When the (11-20) surface plane of RaO (radium oxide) [No. 194] (film thickness 7.8 Å) is calculated with DFT (PBEsol), the calculated band gap Eg is 1.16 eV.
We ran hybrid DFT (HSE06) on the (10-10) surface plane of SrCu3Si2 (strontium copper silicide) [No. 194] (film thickness 7.0 Å) and found that its calculated band gap Eg is 0.00 eV.
When Pd4TiZrHf2Ge8 [No. 107] is calculated with DFT (r2SCAN), the calculated band gap Eg is 0.00 eV.
We ran hybrid DFT (HSE06) on a (10-10) film of AuCu5 (about 12 Å thick ({11-20} on the underlying hexagonal axes), with Ni for the outermost Cu) and found that its calculated band gap Eg is 0.00 eV.